Q: What does r2SCAN+rVV10 give for TiMoTe3F [P3m1]?
A: The avg. Bader charge (Ti) is 1.50 e, the avg. Bader charge (Mo) is 0.65 e, the avg. Bader charge (Te) is -0.43 e and the avg. Bader charge (F) is -0.86 e.

Q: What does DFT (r2SCAN) give for tetragonal Ir3 Rh1 Si4 Zr2 [No. 115]?
A: The avg. Bader charge (Zr) is 1.79 e, the avg. Bader charge (Rh) is -1.01 e, the avg. Bader charge (Ir) is -2.64 e and the avg. Bader charge (Si) is 1.34 e.

Task: estimate the r2SCAN+rVV10 result for triclinic Ag1 Cl6 Sn2 Tl1 [No. 1].
Answer: avg. Bader charge (Tl) 0.76 e, avg. Bader charge (Ag) 0.62 e, avg. Bader charge (Sn) 1.29 e and avg. Bader charge (Cl) -0.66 e

Q: What does DFT (r2SCAN) give for orthorhombic Pt2 Sn2 V1 Y1 [No. 31]?
A: The avg. Bader charge (Y) is 1.73 e, the avg. Bader charge (V) is 1.28 e, the avg. Bader charge (Pt) is -1.74 e and the avg. Bader charge (Sn) is 0.23 e.

Task: estimate the DFT (r2SCAN) result for tetragonal Ir1 Si3 Y1 [No. 107].
Answer: avg. Bader charge (Y) 1.78 e, avg. Bader charge (Ir) -2.73 e and avg. Bader charge (Si) 0.32 e

Q: What does DFT (r2SCAN) give for orthorhombic Ag3 Au2 Y2 [No. 65]?
A: The avg. Bader charge (Y) is 1.78 e, the avg. Bader charge (Ag) is -0.40 e and the avg. Bader charge (Au) is -1.18 e.

Task: estimate the DFT (r2SCAN) result for orthorhombic Dy2 Ge6 Pd1 [No. 64].
Answer: avg. Bader charge (Dy) 1.58 e, avg. Bader charge (Pd) -0.82 e and avg. Bader charge (Ge) -0.39 e

Q: What does DFT (r2SCAN) give for monoclinic P3 S1 Sc6 Se2 [No. 12]?
A: The avg. Bader charge (Sc) is 1.67 e, the avg. Bader charge (P) is -1.90 e, the avg. Bader charge (Se) is -1.41 e and the avg. Bader charge (S) is -1.50 e.

Q: What does DFT (r2SCAN) give for Y2AuGa [P21/m]?
A: The avg. Bader charge (Y) is 1.68 e, the avg. Bader charge (Au) is -1.97 e and the avg. Bader charge (Ga) is -1.40 e.

Task: estimate the DFT (r2SCAN) result for monoclinic Ge1 In1 Sc2 [No. 11].
Answer: avg. Bader charge (Sc) 1.47 e, avg. Bader charge (In) -1.19 e and avg. Bader charge (Ge) -1.76 e

Task: estimate the DFT (r2SCAN) result for LaNi2Cu [R-3m].
Answer: avg. Bader charge (La) 1.24 e, avg. Bader charge (Ni) -0.47 e and avg. Bader charge (Cu) -0.30 e

Task: estimate the r2SCAN+U result for monoclinic Br6 Fr3 U1 [No. 14].
Answer: avg. Bader charge (Fr) 0.87 e, avg. Bader charge (U) 2.03 e and avg. Bader charge (Br) -0.77 e